Task: estimate the r2SCAN result for Mo_i in amorphous Sc$_2$O$_3$ (charge state +3, averaged over the lowest-energy site in each cell) (remark: this method missed its lab check; a learned potential made the glass).
Answer: NN distance around Mo 2.06 Å